* tetragonal Hg₂Mg₂Ca in I4/mmm, on the lattice of CaMg2Au2: r2SCAN theoretical band gap 0.00 eV
* tetragonal In₃CuSb₂Te₂ in P4̄m2, -1% uniaxial strain along [100]: HSE06 theoretical band gap 0.52 eV
* cubic OsYNaH₆ in F4̄3m, at 8 GPa: DD-RSH-CAM theoretical band gap 5.15 eV
* monoclinic lutetium niobate (LuNbO₄) in P2₁/c: HSE06 theoretical band gap 3.56 eV
* orthorhombic WCo₂Si₆ in C222: r2SCAN theoretical band gap 0.00 eV
* 4H-SiC in P63mc, +1.5% shear strain between [0001] and [1-100]: WC theoretical band gap 2.10 eV [observed: unstrained SiC (4H, P63mc): band gap 3.3 eV (approximate)]
* CuPt-ordered Ga₂AsP: LDA theoretical band gap 0.92 eV [observed: GaP0.5As0.5 (alloy, F-43m): band gap 2.05 eV]
* cubic calcium chloride (CaCl₂) in Fm3̄m: B3PW91 theoretical band gap 6.69 eV [observed: CaCl2 (Pnnm): band gap 10.5 eV (single crystal, XPS and quantum yield)]